polar orthorhombic zirconia, Ba at the Zr position, on 1 of 16 sublattice sites
functional: r²SCAN+D3(BJ)
ΔE_sub: 7.86 eV

Dy2Pd2Cd [P4/mbm, no. 127]
functional: DFT (PBEsol)
atomic volume: 21.5 Å³/atom

Ti2VMoC4 [R3m, no. 160], (11-20) face, slab thickness = 7.5 Å
functional: r²SCAN+SOC
remark: doubtful: it includes the strain energy of another functional's geometry
specific surface energy: 3.20 J m⁻²

CaInVF6 [P312, no. 149], neutral Li interstitial, 27-atom cell, μi = μi(pure element)
functional: DFT (PBEsol)
remark: doubtful
formation enthalpy: -1.60 eV